Simulation summary

With SevenNet-l3i5 (machine-learned potential), we obtain for trigonal Sr3ZrNb2O9 [P-3m1] a Debye temperature (elastic) of 478.8 K.
Calculations on orthorhombic ordered Ga0.8Al0.2P [Imm2] with PET-MAD-S 1.6 (machine-learned potential) yield a Debye temperature (elastic) of 436.1 K.
Calculations on monoclinic ordered Ge1.5Si3.5C [Cm] with PET-OMat-S (machine-learned potential) yield a Debye temperature (elastic) of 548.0 K.
Calculations on Mg2Zn2TeSe3 [R3m] with GGA-PBEsol yield a Debye temperature (elastic) of 233.9 K.
With PET-OMAD-S (machine-learned potential), we obtain for tetragonal ordered Cs0.25K0.75Cl0.5I0.5 [I4/mmm] a Debye temperature (elastic) of 144.9 K.
With SevenNet-l3i5 (machine-learned potential), we obtain for Cd2TiSnO6 [R3] a Debye temperature (elastic) of 357.0 K.
Calculations on monoclinic ordered In0.5Ga0.5P [Cm] with r²SCAN yield a Debye temperature (elastic) of 365.2 K.
With PET-MAD-S 1.6 (machine-learned potential), we obtain for cubic SnPb3Se4 [Pm-3m] a Debye temperature (elastic) of 187.8 K.
Calculations on SnGeSi2O8 [Immm] with GGA-PBEsol yield a Debye temperature (elastic) of 789.0 K.
Calculations on orthorhombic Hf3Nb5C7N [Amm2] with PET-MAD-S 1.6 (machine-learned potential) yield a Debye temperature (elastic) of 611.8 K.
With GGA-PBEsol, we obtain for monoclinic ordered GeSe0.5Te0.5 [Cm] a Debye temperature (elastic) of 270.6 K.
With GGA-PBE, we obtain for HfTiN2 [P-6m2] a Debye temperature (elastic) of 582.4 K.